First-principles data

- Ga5Al2N5As2 in Cm: PET-MAD-S 1.6 (machine-learned potential) bulk elastic modulus 140 GPa
- Al₂CuAg₂ in Imm2, orthorhombic: EAM (force field) (remark: doubtful: it relaxed to a cell whose proportions differ from the given one's by over 8%) bulk elastic modulus 117 GPa
- Pt₄WMoSi₆ in Pm, monoclinic: MACE-MPA-0 (machine-learned potential) bulk elastic modulus 212 GPa
- Ti₂CoSi₂ in P4/mbm, tetragonal: PBEsol bulk elastic modulus 180 GPa